Relaxed structures from a DFT study of Ir on Au's site at the 1/2⟨110⟩ 60° dislocation in Au (Fm-3m)

They can include metastable forms and reference structures, such as a clean host or a free molecule. Learned potentials proposed many of the starting structures, and made any amorphous part.

The defect in the dipole's cell (Au629Ir), relaxed in PBEsol with the first 426 atoms held:
630
Lattice="43.9403 0 -0.7218 1.2405 28.2963 0.7132 0 0 8.6613" pbc="T T T"
Au 30.898 0.944 -0.379
Au 36.045 0.956 -0.277
Au 27.482 3.318 -0.309
Au 32.586 3.256 -0.284
Au 22.343 3.484 -0.265
Au 42.462 10.467 -0.264
Au 44.093 12.923 -0.321
Au 37.706 3.279 -0.156
Au 29.203 5.614 -0.243
Au 34.266 5.583 -0.192
Au 24.117 5.735 -0.234
Au 30.933 7.942 -0.177
Au 25.957 8.037 -0.189
Au 40.888 8.031 -0.162
Au 37.557 10.347 -0.157
Au 39.202 12.779 -0.186
Au 40.848 15.215 -0.201
Au 42.473 17.647 -0.219
Au 41.219 1.049 -0.068
Au 39.33 5.637 -0.109
Au 35.922 7.942 -0.146
Au 32.637 10.303 -0.128
Au 27.719 10.375 -0.126
Au 29.42 12.727 -0.066
Au 34.316 12.698 -0.105
Au 35.974 15.122 -0.09
Au 37.597 17.567 -0.061
Au 42.842 3.41 -0.025
Au 31.095 15.093 -0.016
Au 32.749 17.485 0.031
Au 39.181 20.022 -0.03
Au 34.386 19.933 0.081
Au 32.21 22.332 0.143
Au 37.485 22.38 0.122
Au 33.931 24.628 0.185
Au 3.418 10.666 0.269
Au 39.146 24.696 0.317
Au 30.442 26.945 0.264
Au 35.608 26.94 0.29
Au 1.867 8.208 0.388
Au 1.799 15.387 0.369
Au 40.818 26.998 0.543
Au 42.774 22.468 0.58
Au 0.494 5.775 0.713
Au 44.384 24.811 0.692
Au 2.457 1.239 0.805
Au 4.097 3.591 0.917
Au 33.466 0.942 1.093
Au 28.332 0.979 1.065
Au 7.662 1.351 1.085
Au 30.035 3.273 1.136
Au 35.143 3.259 1.212
Au 24.919 3.391 1.15
Au 19.751 3.582 1.217
Au 31.735 5.588 1.218
Au 26.666 5.664 1.198
Au 21.545 5.822 1.233
Au 5.761 5.899 1.224
Au 43.357 8.107 1.224
Au 40.011 10.398 1.245
Au 41.647 12.837 1.196
Au 43.294 15.285 1.17
Au 38.634 0.983 1.28
Au 9.334 3.659 1.262
Au 14.542 3.7 1.284
Au 36.798 5.597 1.295
Au 16.305 5.97 1.303
Au 33.429 7.931 1.283
Au 28.44 7.978 1.257
Au 38.409 7.977 1.301
Au 23.492 8.119 1.263
Au 18.646 8.322 1.307
Au 30.175 10.324 1.317
Au 35.1 10.313 1.308
Au 36.76 12.731 1.304
Au 38.409 15.168 1.304
Au 40.026 17.601 1.315
Au 41.597 20.023 1.274
Au 43.805 1.14 1.448
Au 40.27 3.332 1.357
Au 41.872 5.698 1.374
Au 11.007 5.981 1.366
Au 9.122 8.33 1.445
Au 13.89 8.419 1.369
Au 31.869 12.694 1.362
Au 33.537 15.089 1.395
Au 35.174 17.517 1.433
Au 10.721 10.801 1.496
Au 36.775 19.988 1.486
Au 4.005 22.616 1.545
Au 2.067 27.171 1.468
Au 5.866 10.718 1.619
Au 7.485 13.149 1.627
Au 9.132 15.587 1.625
Au 32.012 19.907 1.557
Au 7.477 20.34 1.625
Au 34.857 22.341 1.558
Au 31.326 24.63 1.641
Au 5.604 24.982 1.56
Au 7.237 27.334 1.633
Au 4.296 8.295 1.67
Au 4.246 15.476 1.737
Au 5.88 17.917 1.686
Au 2.531 20.204 1.712
Au 40.108 22.419 1.679
Au 36.535 24.66 1.654
Au 33.023 26.926 1.703
Au 0.971 10.565 1.813
Au 2.598 13.026 1.765
Au 0.98 17.745 1.847
Au 38.207 26.967 1.826
Au 41.772 24.726 1.986
Au 43.414 27.073 2.108
Au 1.488 3.501 2.22
Au 3.093 5.848 2.314
Au 5.052 1.319 2.366
Au 30.898 0.944 2.508
Au 36.045 0.956 2.61
Au 10.262 1.38 2.627
Au 27.482 3.318 2.578
Au 32.586 3.256 2.603
Au 22.343 3.484 2.622
Au 6.723 3.623 2.591
Au 29.203 5.614 2.644
Au 42.462 10.467 2.623
Au 44.093 12.923 2.566
Au 44.024 20.101 2.555
Au 37.706 3.279 2.731
Au 11.938 3.695 2.737
Au 17.148 3.66 2.698
Au 34.266 5.583 2.695
Au 24.117 5.735 2.653
Au 18.942 5.908 2.709
Au 30.933 7.942 2.711
Au 35.922 7.942 2.741
Au 25.957 8.037 2.698
Au 40.888 8.031 2.725
Au 21.054 8.219 2.725
Au 37.557 10.347 2.73
Au 39.202 12.779 2.701
Au 40.848 15.215 2.687
Au 42.473 17.647 2.668
Au 41.219 1.049 2.819
Au 39.33 5.637 2.779
Au 8.383 5.939 2.796
Au 13.651 5.997 2.784
Au 11.514 8.386 2.846
Au 16.263 8.397 2.781
Au 32.637 10.303 2.759
Au 27.719 10.375 2.761
Au 29.42 12.727 2.821
Au 34.316 12.698 2.782
Au 35.974 15.122 2.797
Au 37.597 17.567 2.826
Au 42.842 3.41 2.863
Au 13.146 10.839 2.897
Au 31.095 15.093 2.871
Au 32.749 17.485 2.918
Au 39.181 20.022 2.857
Au 1.439 22.538 2.922
Au 3.031 24.902 2.941
Au 6.713 8.3 2.967
Au 8.297 10.752 2.992
Au 9.92 13.196 3.019
Au 34.386 19.933 2.969
Au 32.21 22.332 3.03
Au 37.485 22.38 3.009
Au 6.548 22.679 3.028
Au 4.653 27.264 2.984
Au 5.044 13.1 3.134
Au 6.69 15.538 3.118
Au 8.333 17.971 3.086
Au 4.998 20.283 3.091
Au 33.931 24.628 3.072
Au 8.168 25.039 3.072
Au 3.418 10.666 3.156
Au 3.428 17.845 3.199
Au 39.146 24.696 3.204
Au 30.442 26.945 3.151
Au 35.608 26.94 3.177
Au 9.827 27.364 3.191
Au 1.867 8.208 3.275
Au 1.799 15.387 3.256
Au 40.818 26.998 3.43
Au 42.774 22.468 3.467
Au 0.494 5.775 3.6
Au 44.384 24.811 3.579
Au 2.457 1.239 3.692
Au 4.097 3.591 3.804
Au 33.466 0.942 3.98
Au 28.332 0.979 3.952
Au 7.662 1.351 3.972
Au 30.035 3.273 4.023
Au 24.919 3.391 4.037
Au 35.143 3.259 4.099
Au 19.751 3.582 4.104
Au 9.334 3.659 4.149
Au 31.735 5.588 4.105
Au 26.666 5.664 4.085
Au 21.545 5.822 4.12
Au 5.761 5.899 4.111
Au 28.44 7.978 4.144
Au 43.357 8.107 4.111
Au 40.011 10.398 4.132
Au 41.647 12.837 4.083
Au 43.294 15.285 4.057
Au 38.634 0.983 4.167
Au 40.27 3.332 4.244
Au 14.542 3.7 4.171
Au 36.798 5.597 4.182
Au 16.305 5.97 4.191
Au 33.429 7.931 4.17
Au 38.409 7.977 4.188
Au 23.492 8.119 4.15
Au 18.646 8.322 4.194
Au 30.175 10.324 4.204
Au 35.1 10.313 4.195
Au 31.869 12.694 4.249
Au 36.76 12.731 4.191
Au 38.409 15.168 4.191
Au 40.026 17.601 4.202
Au 41.597 20.023 4.161
Au 43.805 1.14 4.335
Au 41.872 5.698 4.261
Au 11.007 5.981 4.253
Au 9.122 8.33 4.332
Au 13.89 8.419 4.257
Au 33.537 15.089 4.282
Au 35.174 17.517 4.32
Au 10.721 10.801 4.383
Au 32.012 19.907 4.444
Au 36.775 19.988 4.373
Au 34.857 22.341 4.445
Au 4.005 22.616 4.433
Au 5.604 24.982 4.447
Au 2.067 27.171 4.355
Au 5.866 10.718 4.506
Au 7.485 13.149 4.514
Au 9.132 15.587 4.512
Au 7.477 20.34 4.512
Au 31.326 24.63 4.528
Au 36.535 24.66 4.541
Au 7.237 27.334 4.52
Au 4.296 8.295 4.557
Au 4.246 15.476 4.624
Au 5.88 17.917 4.573
Au 2.531 20.204 4.599
Au 40.108 22.419 4.566
Au 33.023 26.926 4.59
Au 0.971 10.565 4.7
Au 2.598 13.026 4.652
Au 0.98 17.745 4.734
Au 38.207 26.968 4.713
Au 41.772 24.726 4.873
Au 43.414 27.073 4.996
Au 1.488 3.501 5.107
Au 3.093 5.848 5.201
Au 5.052 1.319 5.253
Au 30.898 0.944 5.395
Au 44.024 20.101 5.442
Au 36.045 0.956 5.497
Au 10.262 1.38 5.514
Au 27.482 3.318 5.465
Au 32.586 3.256 5.49
Au 22.343 3.484 5.51
Au 6.723 3.623 5.478
Au 29.203 5.614 5.531
Au 24.117 5.735 5.54
Au 42.462 10.467 5.51
Au 44.093 12.923 5.453
Au 37.706 3.279 5.618
Au 11.938 3.695 5.624
Au 17.148 3.66 5.586
Au 34.266 5.583 5.582
Au 18.942 5.908 5.596
Au 30.933 7.942 5.598
Au 35.922 7.942 5.628
Au 25.957 8.037 5.586
Au 40.888 8.031 5.612
Au 21.054 8.219 5.612
Au 32.637 10.303 5.647
Au 37.557 10.347 5.617
Au 27.719 10.375 5.648
Au 39.202 12.779 5.588
Au 40.848 15.215 5.574
Au 42.473 17.647 5.555
Au 41.219 1.049 5.706
Au 39.33 5.637 5.666
Au 8.383 5.94 5.683
Au 13.651 5.997 5.671
Au 11.514 8.386 5.733
Au 16.263 8.397 5.668
Au 29.42 12.727 5.709
Au 34.316 12.698 5.669
Au 35.974 15.122 5.685
Au 37.597 17.567 5.713
Au 39.181 20.022 5.744
Au 42.842 3.41 5.75
Au 13.145 10.839 5.784
Au 31.095 15.093 5.758
Au 32.749 17.485 5.805
Au 1.439 22.538 5.809
Au 3.031 24.902 5.828
Au 6.713 8.3 5.855
Au 8.297 10.752 5.879
Au 9.92 13.196 5.906
Au 34.386 19.933 5.856
Au 32.21 22.332 5.917
Au 37.485 22.38 5.896
Au 6.548 22.679 5.916
Au 4.653 27.264 5.871
Au 3.418 10.666 6.043
Au 5.044 13.1 6.021
Au 6.69 15.538 6.005
Au 8.333 17.971 5.973
Au 4.998 20.283 5.978
Au 33.931 24.628 5.959
Au 8.168 25.039 5.959
Au 30.442 26.945 6.038
Au 1.799 15.387 6.143
Au 3.428 17.845 6.086
Au 39.146 24.696 6.091
Au 35.608 26.94 6.064
Au 9.827 27.364 6.078
Au 1.867 8.208 6.162
Au 40.818 26.998 6.317
Au 42.774 22.468 6.354
Au 0.494 5.775 6.487
Au 44.384 24.811 6.466
Au 2.457 1.239 6.579
Au 4.097 3.591 6.692
Au 28.332 0.979 6.839
Au 33.466 0.942 6.867
Au 7.662 1.351 6.859
Au 30.035 3.273 6.91
Au 24.919 3.391 6.925
Au 43.294 15.285 6.944
Au 35.143 3.259 6.987
Au 19.751 3.582 6.991
Au 9.334 3.659 7.037
Au 31.735 5.588 6.992
Au 26.666 5.664 6.973
Au 21.545 5.822 7.007
Au 5.761 5.899 6.998
Au 28.44 7.978 7.031
Au 23.492 8.119 7.038
Au 43.357 8.107 6.999
Au 40.011 10.398 7.019
Au 41.647 12.837 6.971
Au 41.597 20.023 7.048
Au 38.634 0.983 7.053
Au 40.27 3.332 7.131
Au 14.542 3.7 7.058
Au 36.798 5.597 7.069
Au 41.872 5.698 7.149
Au 11.007 5.981 7.14
Au 16.305 5.97 7.078
Au 33.429 7.931 7.057
Au 38.409 7.977 7.075
Au 18.646 8.322 7.081
Au 13.89 8.419 7.144
Au 30.175 10.324 7.091
Au 35.1 10.313 7.083
Au 31.869 12.694 7.136
Au 36.76 12.731 7.079
Au 38.409 15.168 7.079
Au 40.026 17.601 7.09
Au 43.805 1.14 7.223
Au 9.122 8.33 7.219
Au 33.537 15.089 7.17
Au 35.174 17.517 7.208
Au 2.067 27.171 7.242
Au 10.721 10.801 7.27
Au 32.012 19.907 7.332
Au 36.775 19.988 7.26
Au 34.857 22.341 7.333
Au 4.005 22.616 7.32
Au 5.604 24.982 7.334
Au 4.296 8.295 7.444
Au 5.866 10.718 7.393
Au 7.485 13.149 7.402
Au 9.132 15.587 7.399
Au 7.477 20.34 7.399
Au 31.326 24.63 7.415
Au 36.535 24.66 7.429
Au 7.237 27.334 7.407
Au 2.598 13.026 7.539
Au 4.246 15.476 7.511
Au 5.88 17.917 7.461
Au 2.531 20.204 7.486
Au 40.108 22.419 7.454
Au 33.023 26.926 7.478
Au 0.971 10.565 7.586
Au 0.98 17.745 7.621
Au 38.207 26.967 7.601
Au 41.772 24.726 7.76
Au 43.414 27.073 7.883
Au 1.488 3.502 7.994
Au 5.052 1.319 8.14
Au 3.093 5.848 8.088
Au 44.024 20.101 8.33
Au 10.262 1.38 8.401
Au 6.723 3.623 8.365
Au 11.938 3.695 8.511
Au 17.148 3.66 8.472
Au 18.942 5.908 8.483
Au 21.054 8.219 8.499
Au 8.383 5.939 8.569
Au 13.651 5.997 8.558
Au 11.514 8.386 8.62
Au 16.263 8.397 8.555
Au 6.713 8.3 8.741
Au 13.146 10.839 8.671
Au 1.439 22.538 8.695
Au 3.031 24.902 8.715
Au 8.297 10.752 8.766
Au 9.92 13.196 8.793
Au 6.548 22.679 8.802
Au 8.168 25.039 8.846
Au 4.653 27.264 8.757
Au 5.044 13.1 8.908
Au 6.69 15.538 8.892
Au 8.333 17.971 8.86
Au 4.998 20.283 8.865
Au 3.428 17.845 8.973
Au 9.827 27.364 8.965
Au 25.759 1.046 -0.359
Au 20.598 1.245 -0.285
Au 24.538 12.893 -0.035
Au 26.215 15.229 0.037
Au 21.35 15.464 0.077
Au 27.898 17.573 0.101
Au 23.063 17.778 0.146
Au 29.634 19.939 0.147
Au 24.826 20.122 0.204
Ir 19.929 20.298 0.222
Au 26.919 22.431 0.221
Au 28.717 24.677 0.231
Au 21.728 22.575 0.269
Au 23.508 24.84 0.305
Au 25.264 27.089 0.327
Au 20.11 27.288 0.396
Au 23.182 1.141 1.118
Au 18.012 1.332 1.192
Au 12.85 1.399 1.216
Au 25.274 10.453 1.324
Au 20.418 10.672 1.359
Au 15.573 10.833 1.417
Au 26.976 12.796 1.393
Au 22.106 13.01 1.427
Au 12.357 13.235 1.534
Au 17.241 13.203 1.472
Au 28.652 15.143 1.456
Au 23.783 15.339 1.504
Au 18.917 15.561 1.535
Au 30.322 17.504 1.512
Au 14.025 15.637 1.565
Au 25.477 17.676 1.573
Au 20.614 17.922 1.591
Au 10.792 18.01 1.619
Au 15.722 18.014 1.607
Au 27.242 20.021 1.623
Au 22.365 20.219 1.647
Au 12.462 20.394 1.638
Au 17.476 20.36 1.646
Au 29.554 22.365 1.627
Au 9.082 22.722 1.625
Au 24.318 22.516 1.694
Au 19.224 22.636 1.699
Au 14.144 22.739 1.704
Au 26.114 24.759 1.712
Au 10.733 25.062 1.704
Au 27.856 27.005 1.733
Au 20.951 24.94 1.772
Au 15.843 25.057 1.784
Au 22.685 27.197 1.809
Au 12.409 27.381 1.824
Au 17.545 27.349 1.857
Au 25.761 1.048 2.528
Au 20.597 1.245 2.602
Au 15.432 1.385 2.658
Au 22.841 10.559 2.781
Au 17.998 10.773 2.828
Au 24.537 12.894 2.853
Au 19.677 13.123 2.893
Au 14.799 13.239 2.944
Au 26.214 15.23 2.925
Au 21.348 15.474 2.959
Au 11.576 15.625 3.034
Au 16.47 15.608 2.993
Au 27.895 17.573 2.989
Au 23.045 17.797 3.033
Au 29.632 19.94 3.034
Au 13.256 18.026 3.051
Au 18.167 17.956 3.059
Au 24.818 20.123 3.084
Au 19.93 20.296 3.092
Au 9.966 20.378 3.07
Au 14.974 20.39 3.09
Au 26.922 22.432 3.108
Au 11.616 22.739 3.112
Au 28.718 24.678 3.118
Au 21.769 22.612 3.164
Au 16.686 22.714 3.159
Au 23.532 24.861 3.192
Au 18.404 24.998 3.219
Au 13.291 25.069 3.203
Au 25.272 27.098 3.214
Au 20.109 27.289 3.282
Au 14.98 27.381 3.297
Au 23.183 1.143 4.006
Au 18.012 1.331 4.08
Au 12.851 1.399 4.103
Au 25.273 10.455 4.212
Au 20.419 10.672 4.245
Au 15.573 10.831 4.304
Au 26.976 12.796 4.28
Au 22.104 13.019 4.315
Au 28.652 15.142 4.343
Au 12.357 13.235 4.421
Au 17.24 13.196 4.361
Au 23.778 15.346 4.389
Au 18.916 15.545 4.424
Au 30.321 17.504 4.399
Au 14.022 15.635 4.454
Au 25.469 17.679 4.459
Au 20.612 17.899 4.493
Au 10.793 18.01 4.506
Au 15.712 18.011 4.495
Au 27.237 20.021 4.51
Au 12.469 20.395 4.525
Au 17.458 20.354 4.548
Au 29.558 22.365 4.513
Au 9.083 22.722 4.512
Au 22.384 20.227 4.55
Au 24.332 22.518 4.582
Au 14.152 22.737 4.588
Au 19.224 22.663 4.604
Au 26.12 24.762 4.6
Au 10.732 25.063 4.591
Au 27.859 27.006 4.621
Au 20.954 24.953 4.66
Au 15.848 25.053 4.67
Au 22.688 27.202 4.696
Au 17.547 27.345 4.742
Au 12.409 27.382 4.71
Au 25.762 1.048 5.416
Au 20.597 1.245 5.489
Au 15.432 1.384 5.545
Au 22.841 10.558 5.667
Au 17.998 10.772 5.716
Au 24.537 12.897 5.739
Au 19.677 13.12 5.781
Au 14.799 13.239 5.832
Au 26.215 15.23 5.81
Au 21.347 15.475 5.86
Au 11.576 15.626 5.922
Au 16.47 15.608 5.882
Au 27.895 17.573 5.873
Au 23.045 17.796 5.926
Au 13.256 18.026 5.941
Au 18.167 17.957 5.933
Au 29.633 19.94 5.92
Au 24.818 20.124 5.986
Au 19.929 20.305 6.015
Au 9.967 20.378 5.956
Au 14.973 20.39 5.989
Au 26.922 22.432 5.995
Au 21.769 22.612 6.036
Au 11.617 22.74 5.998
Au 16.686 22.713 6.049
Au 28.719 24.678 6.005
Au 23.531 24.862 6.08
Au 18.402 24.998 6.121
Au 13.291 25.07 6.088
Au 25.273 27.097 6.102
Au 20.109 27.287 6.171
Au 14.979 27.384 6.184
Au 23.182 1.14 6.894
Au 18.014 1.332 6.967
Au 12.849 1.4 6.99
Au 25.274 10.455 7.098
Au 20.419 10.672 7.132
Au 15.572 10.832 7.192
Au 26.976 12.796 7.167
Au 22.106 13.011 7.201
Au 17.24 13.201 7.249
Au 28.652 15.143 7.23
Au 12.358 13.235 7.309
Au 23.783 15.341 7.276
Au 14.026 15.638 7.342
Au 18.916 15.558 7.313
Au 30.321 17.504 7.285
Au 25.478 17.676 7.343
Au 20.612 17.927 7.396
Au 10.792 18.01 7.393
Au 15.723 18.015 7.383
Au 27.243 20.021 7.396
Au 12.463 20.394 7.412
Au 29.554 22.364 7.401
Au 9.082 22.722 7.398
Au 22.366 20.223 7.453
Au 17.477 20.361 7.451
Au 24.317 22.517 7.471
Au 19.22 22.64 7.508
Au 14.146 22.74 7.473
Au 26.114 24.759 7.488
Au 20.951 24.939 7.547
Au 10.732 25.063 7.478
Au 27.856 27.005 7.509
Au 15.843 25.059 7.552
Au 22.685 27.196 7.585
Au 12.408 27.382 7.597
Au 17.545 27.35 7.629
Au 15.431 1.385 8.433
Au 22.842 10.557 8.555
Au 17.998 10.773 8.602
Au 19.677 13.121 8.667
Au 14.801 13.245 8.719
Au 11.576 15.626 8.808
Au 16.481 15.63 8.769
Au 13.257 18.026 8.826
Au 18.192 17.999 8.828
Au 9.965 20.378 8.843
Au 14.964 20.391 8.871
Au 11.614 22.74 8.885
Au 16.663 22.728 8.936
Au 18.397 25.006 9.002
Au 13.291 25.069 8.975
Au 14.978 27.383 9.071

The defect in the perfect supercell (Au242Ir), relaxed in PBEsol with the first 39 atoms held:
243
Lattice="22.5026 0 1.4436 12.5015 21.2157 1.4436 0 0 8.6613" pbc="T T T"
Au 7.501 7.072 1.444
Au 9.168 9.429 1.444
Au 8.334 4.715 2.887
Au 10.001 7.072 2.887
Au 6.667 9.429 2.887
Au 11.668 9.429 2.887
Au 18.336 11.787 2.887
Au 23.336 11.787 2.887
Au 20.002 14.144 2.887
Au 21.669 16.501 2.887
Au 7.501 7.072 4.331
Au 9.168 9.429 4.331
Au 20.836 11.787 4.331
Au 25.836 11.787 4.331
Au 22.503 14.144 4.331
Au 8.334 4.715 5.774
Au 10.001 7.072 5.774
Au 6.667 9.429 5.774
Au 11.668 9.429 5.774
Au 18.336 11.787 5.774
Au 23.336 11.787 5.774
Au 20.002 14.144 5.774
Au 21.669 16.501 5.774
Au 7.501 7.072 7.218
Au 9.168 9.429 7.218
Au 20.836 11.787 7.218
Au 25.836 11.787 7.218
Au 22.503 14.144 7.218
Au 8.334 4.715 8.661
Au 10.001 7.072 8.661
Au 6.667 9.429 8.661
Au 11.668 9.429 8.661
Au 18.336 11.787 8.661
Au 23.336 11.787 8.661
Au 20.002 14.144 8.661
Au 21.669 16.501 8.661
Au 20.836 11.787 10.105
Au 25.836 11.787 10.105
Au 22.503 14.144 10.105
Au 2.477 0 1.437
Au 7.498 0 1.445
Au 12.509 0.001 1.444
Au 19.181 2.322 1.43
Au 4.164 2.354 1.442
Au 9.167 2.356 1.444
Au 14.168 2.355 1.446
Au 5.834 4.712 1.443
Au 10.835 4.713 1.444
Au 15.835 4.713 1.446
Au 12.502 7.071 1.443
Au 17.503 7.064 1.444
Au 14.168 9.43 1.444
Au 10.835 11.79 1.443
Au 15.835 11.786 1.444
Au 12.499 14.151 1.444
Au 14.167 16.502 1.446
Au 4.986 0 2.888
Au 10.004 0 2.888
Au 15.025 0 2.881
Au 16.678 2.348 2.884
Au 1.672 2.356 2.887
Au 6.664 2.354 2.887
Au 11.671 2.355 2.888
Au 21.677 2.364 2.897
Au 3.336 4.713 2.886
Au 13.336 4.713 2.889
Au 18.342 4.689 2.881
Au 23.337 4.716 2.887
Au 5.001 7.07 2.887
Au 15.004 7.069 2.888
Au 20 7.066 2.886
Au 25.002 7.07 2.887
Au 16.669 9.425 2.889
Au 21.668 9.428 2.887
Au 26.668 9.427 2.887
Au 8.336 11.788 2.887
Au 13.334 11.791 2.889
Au 28.336 11.786 2.887
Au 10.002 14.149 2.886
Au 14.998 14.147 2.888
Au 25.004 14.146 2.887
Au 30.005 14.147 2.886
Au 11.661 16.526 2.882
Au 16.666 16.502 2.889
Au 26.672 16.506 2.887
Au 31.67 16.512 2.887
Au 13.322 18.867 2.884
Au 18.333 18.86 2.889
Au 23.337 18.861 2.889
Au 28.346 18.864 2.886
Au 33.323 18.889 2.871
Au 30.038 21.213 2.871
Au 2.477 0 4.338
Au 7.497 0 4.33
Au 12.516 0 4.331
Au 22.488 0.006 4.332
Au 19.179 2.344 4.33
Au 4.162 2.353 4.332
Au 9.168 2.356 4.33
Au 14.178 2.352 4.332
Au 5.834 4.712 4.331
Au 10.835 4.714 4.33
Au 15.842 4.706 4.331
Au 20.834 4.718 4.331
Au 12.502 7.071 4.331
Au 17.507 7.055 4.33
Au 22.502 7.074 4.331
Au 14.169 9.428 4.331
Au 19.168 9.426 4.331
Au 24.169 9.43 4.331
Au 10.835 11.79 4.331
Au 15.834 11.788 4.331
Au 17.501 14.145 4.33
Au 27.503 14.145 4.33
Au 12.496 14.16 4.332
Au 14.161 16.51 4.331
Au 19.168 16.502 4.331
Au 24.17 16.504 4.331
Au 29.166 16.499 4.331
Au 30.829 18.849 4.341
Au 15.825 18.864 4.33
Au 20.835 18.86 4.332
Au 25.841 18.862 4.33
Au 32.504 21.213 4.313
Au 4.993 -0.001 5.775
Au 10.004 0.001 5.773
Au 15.025 0 5.782
Au 20.002 0.003 5.793
Au 16.681 2.348 5.779
Au 1.657 2.351 5.776
Au 6.666 2.354 5.773
Au 11.67 2.355 5.773
Au 21.677 2.367 5.765
Au 3.332 4.71 5.775
Au 13.337 4.713 5.773
Au 18.342 4.69 5.781
Au 23.339 4.716 5.774
Au 4.999 7.069 5.775
Au 15.005 7.069 5.773
Au 20 7.066 5.776
Au 25.002 7.07 5.775
Au 16.67 9.425 5.773
Au 21.667 9.428 5.775
Au 26.668 9.427 5.775
Au 8.335 11.788 5.775
Au 13.334 11.791 5.772
Au 28.336 11.785 5.774
Au 10.003 14.15 5.776
Au 14.999 14.147 5.774
Au 25.003 14.145 5.774
Au 30.004 14.141 5.774
Au 11.661 16.526 5.781
Au 16.667 16.503 5.773
Au 26.668 16.502 5.775
Au 31.672 16.497 5.775
Au 13.325 18.867 5.778
Au 18.332 18.861 5.774
Au 23.339 18.861 5.774
Au 28.332 18.859 5.775
Au 33.326 18.871 5.776
Au 30.017 21.21 5.774
Au 7.5 -0.001 7.218
Au 12.507 0.001 7.217
Au 17.537 0.002 7.234
Au 22.468 0.002 7.235
Au 19.183 2.326 7.235
Au 4.164 2.353 7.218
Au 9.166 2.356 7.217
Au 14.169 2.355 7.215
Au 5.833 4.712 7.218
Au 10.835 4.713 7.217
Au 15.836 4.713 7.215
Au 20.836 4.703 7.219
Au 12.503 7.071 7.218
Au 17.504 7.064 7.218
Au 22.5 7.068 7.219
Au 14.169 9.43 7.217
Au 19.168 9.426 7.218
Au 24.168 9.428 7.218
Au 10.835 11.79 7.217
Au 15.835 11.786 7.217
Au 17.501 14.145 7.218
Au 27.504 14.145 7.219
Au 12.5 14.151 7.218
Au 14.168 16.502 7.216
Au 19.168 16.503 7.218
Au 24.169 16.504 7.219
Au 29.169 16.499 7.219
Au 15.835 18.86 7.216
Au 20.836 18.86 7.218
Au 25.84 18.862 7.22
Au 30.829 18.851 7.209
Au 4.995 -0.001 8.662
Au 10.002 0.001 8.661
Au 15.015 0.003 8.661
Ir 20.002 -0.001 8.662
Au 21.649 2.326 8.663
Au 1.658 2.351 8.659
Au 6.666 2.354 8.662
Au 11.668 2.356 8.661
Au 16.658 2.365 8.663
Au 3.33 4.71 8.66
Au 13.336 4.713 8.661
Au 18.337 4.7 8.662
Au 23.324 4.696 8.661
Au 4.999 7.07 8.661
Au 15.003 7.072 8.661
Au 20.001 7.064 8.662
Au 24.997 7.064 8.661
Au 16.669 9.426 8.662
Au 21.668 9.427 8.662
Au 26.668 9.427 8.661
Au 8.335 11.789 8.661
Au 13.334 11.79 8.661
Au 28.336 11.787 8.662
Au 15 14.144 8.662
Au 25.004 14.146 8.662
Au 30.006 14.148 8.663
Au 10.002 14.151 8.661
Au 11.666 16.515 8.662
Au 16.668 16.503 8.662
Au 26.673 16.505 8.663
Au 31.672 16.514 8.663
Au 13.345 18.85 8.661
Au 18.335 18.86 8.662
Au 23.337 18.862 8.662
Au 28.345 18.864 8.664
Au 33.325 18.893 8.675
Au 14.988 21.212 8.663
Au 20.834 4.702 10.104
Au 22.5 7.067 10.104
Au 19.168 9.426 10.105
Au 24.168 9.427 10.104
Au 17.501 14.145 10.105
Au 27.508 14.15 10.105
Au 19.168 16.503 10.106
Au 24.171 16.504 10.105
Au 29.182 16.519 10.106
Au 15.834 18.86 10.108
Au 20.837 18.86 10.106
Au 25.839 18.863 10.106
Au 30.857 18.889 10.104
Au 34.969 21.213 11.533
